Calculated properties

At the r2SCAN+rVV10 level, the reaction Hf(NMe2)4 → C8H23HfN4* + H* (by C-H scission; Hf(NMe2)4 = tetrakis(dimethylamido)hafnium) at a full inhibitor layer of benzotriazole (bound by benzotriazole → C6H5N3*; 2.0 per nm²) on W(110) (clean surface) (surface cell area 1.48 nm²) shows a reacting C–H bond distance at the saddle point of 1.74 Å, a reacting H–W bond distance at the saddle point of 1.95 Å and a reacting C–W bond distance at the saddle point of 3.34 Å.
According to r2SCAN+rVV10, the reaction Ru(EtCp)2 → C14H17Ru* + H* (by C-H scission; Ru(EtCp)2 = bis(ethylcyclopentadienyl)ruthenium) at a full inhibitor layer of 1,2-ethanedithiol (bound by ethanedithiol → C2H5S2* + ½ H2; 3.2 per nm²) on bare Ru(0001) (1.57 nm² cell) (remark: the inhibitors move aside, over an unknown barrier) has a reacting C–H bond distance at the saddle point of 1.55 Å, a reacting H–Ru bond distance at the saddle point of 1.73 Å and a reacting C–Ru bond distance at the saddle point of 2.20 Å.